{"formula": "Mo_Ti-doped cubic SrTiO3 (Pm-3m) at 12.5% Ti-site occupancy (2.1×10^21 cm^-3)", "case": "periodically doped with neutral impurities, r2SCAN cell parameters from before doping, excluding SOC", "xc": "HSE06 on r2SCAN geometries", "remark": "not checked against measurements; its carriers are neither clearly free nor bound", "calculated mean energy of the second-lowest majority-spin Mo d level in the gap (above the valence band edge) [eV]": 3.36, "calculated bottom of the second-lowest majority-spin Mo d level in the gap (above the valence band edge) [eV]": 3.19, "calculated top of the second-lowest majority-spin Mo d level in the gap (above the valence band edge) [eV]": 3.49, "filling of the second-lowest majority-spin Mo d level in the gap [%]": 0.0, "share on Mo of the second-lowest majority-spin Mo d level in the gap [%]": 58}